Computed values

We ran HSE06 ΔSCF on r2SCAN+rVV10 geometries on an S atom (in COS; bonded to C) of reacted COS (turned into C2H3OS (with CH3 from the slab, on Si)) on SiO2(101) (α-cristobalite, OSiMe3: 2.4 nm⁻², OH: 2.4 nm⁻²) (coverage 0.61 × 10¹⁴ cm⁻²) (remark: not checked against measurements; one of several forms of this termination; other products may be lower) and found that its S 2p3/2 binding energy shift relative to S bonded to C in gas-phase COS is -3.50 eV.